crystal, system, theory, remark, harmonic wavenumber (intensity-weighted mean) [cm-1]
clean Si(001)-2×1, "band of the antisymmetric Ge-H stretch of GeH3 bonded to Ge (2 modes per cell) at the reacting site after the step GeH4(g) → GeH3* + H* (at neighbouring atoms of two dimers in one row (bare Si and bare Ge)), 2.4 nm² cell", PBEsol, the product may have lower forms, 2099
Q³ α-cristobalite SiO₂(101) surface (4.9 SiOH nm⁻²), "band of the Si-O stretch of OH bonded to Si (mixed with the bend of OH bonded to Si; motion of the slab's own bonds; 5 modes per cell) at the reacting site before the step O-H* + HfCl4 → O-HfCl3* + HCl, simulation cell of 1.6 nm²", rev-vdW-DF2, such values missed their lab check in r2SCAN+rVV10, 893